With rev-vdW-DF2, we obtain for the CH₂CHC/Mo(321) adsorption system a net charge of the adsorbed species by Bader analysis of -1.32 e, a work function change upon adsorption at one adsorbate per 1.11 nm² of -0.21 eV and an ω_max of the adsorbate (harmonic) of 3025 cm^-1.
With rev-vdW-DF2, we obtain for cyclo[CCCH2CH2CCCH2CH] adsorbed on Ru(0001) a net charge of the adsorbed species by Bader analysis of -1.04 e, a work function change upon adsorption at one adsorbate per 1.02 nm² of -0.92 eV and an ω_max of the adsorbate (harmonic) of 3013 cm^-1.